crystal & symmetry & functional & remark & result \\
\hline
Y6FeAl2 intermetallic & P-62m & DFT-r2SCAN & - & E_form -0.2 eV per atom \\
ZrTi4Zn & P4/mmm & DFT-r2SCAN & - & L* (CIELAB colour) 79; CIE a* 2; b* value 6; C* (CIELAB color) 6 \\
C12H12NaO12Tb & C222_1 & r²SCAN+rVV10 & - & E_form -1.0 eV per atom \\
Ag3PuI2F6 & C2/m & DFT-r2SCAN & - & N(E_F) with SOC 0.44 per eV per atom \\
Na2Mn3Br6Cl2 & R-3m & DFT-HSE06 & - & maximum absolute site-projected moment within Mn spheres 4.53 μB \\
Mg3Hf5 intermetallic & Pmm2 & DFT-r2SCAN & - & distance between nearest hafnium atoms 3.05 Å; distance between nearest magnesium atoms 3.12 Å \\
TiVCl6 & P-31m & r²SCAN+U+rVV10 & - & electron effective mass along c 0.65 m₀ \\
La2BiH2I & P-3m1 & DFT-r2SCAN & - & energy above hull (E_hull) 53 meV per atom; cohesive energy per atom 3.80 eV per atom; ρ_calc 6.98 g cm⁻³; ΔE_f with SOC -1.113 eV per atom \\
AgMgVO4 & I-4 & DFT-r2SCAN & - & vanadium electric field gradient (V_zz) -1.07 ×10²¹ V/m²; electric field gradient asymmetry η at the vanadium nucleus 0.00; magnitude of the V quadrupole coupling constant 1.34 MHz; highest ν_NQR(V) 0.288 MHz; oxygen electric field gradient (V_zz) -2.49 ×10²¹ V/m²; electric field gradient asymmetry η at the oxygen nucleus 0.66 \\
MgGa6 intermetallic & P4/nbm & DFT-r2SCAN & - & ρ_calc 5.61 g cm⁻³ \\
FeNi3Pt4 intermetallic & I4/mmm & DFT-r2SCAN & - & 3d-projected electron count per Fe site in the occupied bands 6.4; centroid of the occupied Fe 3d PDOS (E_F = 0) -3.93 eV; 3d-projected electron count per Ni site in the occupied bands 8.7; centroid of the occupied Ni 3d PDOS (E_F = 0) -2.09 eV; 5d-projected electron count per Pt site in the occupied bands 9.0; centroid of the occupied Pt 5d PDOS (E_F = 0) -3.78 eV \\
NaW6CCl18 & P1 & r²SCAN+U+rVV10 & - & conduction-band effective mass 17.00 m₀ \\
copper neptunium chloride (Cu3NpCl8) & P-1 & r²SCAN+rVV10 & - & net magnetization 0.086 T; P(E_F) 100 % \\
K3Tb2ScS6 & C2/m & DFT-HSE06 & 4f levels left out & computed minimum direct energy gap 3.51 eV \\
C17H12N2O3 & Cc & r²SCAN+rVV10 & - & conduction-band effective mass 1.70 m₀ \\
C11H24N2O4 & P1 & DFT-HSE06 & - & computed minimum direct energy gap 6.90 eV; computed E_g^SOC 6.85 eV \\
La2Ge2Si & C2/m & DFT-r2SCAN & - & Bader partial charge averaged over La sites 1.39 e; Bader partial charge averaged over Ge sites -1.09 e; Bader partial charge averaged over Si sites -0.61 e \\
strontium nickel rhodium arsenide (SrNiRhAs2) & I-4m2 & DFT-r2SCAN & - & small-sphere absorption in water over the 400–700 nm range 25 μm²/μm³; small-sphere absorption in water over the 700–1350 nm range 9.2 μm²/μm³ \\
Li2PtGa2 & R-3m & DFT-r2SCAN & - & small-sphere absorption in water over the 400–700 nm range 24 μm²/μm³; small-sphere absorption in water over the 700–1350 nm range 5.5 μm²/μm³ \\
TbB3O6 & Pbcn & r²SCAN shifted to the HSE06 gap & - & zero-frequency electronic refractive index 1.72; clamped-ion dielectric permittivity ε(∞) 2.95; refractive index at a wavelength of 589 nm 1.73; Δn(λ → ∞) 0.030; birefringence at 589 nm 0.031; ν_d 75 \\
strontium copper nitride (Sr8CuN2) & C2/m & r²SCAN+rVV10 & - & elastic stiffness constant C44 5.6 GPa; elastic stiffness constant C55 6.9 GPa; elastic stiffness constant C66 6.1 GPa; elastic stiffness constant C15 0.7 GPa; elastic stiffness constant C25 2.2 GPa; elastic stiffness constant C35 1.9 GPa \\
Sr2MgPd4Al3 intermetallic & P-4m2 & DFT-r2SCAN & - & V/N 21 Å3/atom \\
Mg2Pt3In intermetallic & Cmmm & DFT-r2SCAN & - & product of resistivity and electron mean free path along the least favourable axis 23.8 ×10⁻¹⁶ Ω m² \\
CsHgI2F & P2_1/m & r²SCAN+rVV10 & - & cesium electric field gradient (V_zz) 7.25 ×10²¹ V/m²; electric field gradient asymmetry η at the cesium nucleus 0.58; magnitude of the Cs quadrupole coupling constant 0.602 MHz; highest ν_NQR(Cs) 0.124 MHz; fluorine electric field gradient (V_zz) 12.1 ×10²¹ V/m²; electric field gradient asymmetry η at the fluorine nucleus 0.01 \\